DFT results

Li12Cl9I2Br (C2/m, monoclinic) by PBE+D3(BJ) → mixing energy relative to Li4Cl3Br and Li4Cl3I in the R-3m structure 1.351 meV atom⁻¹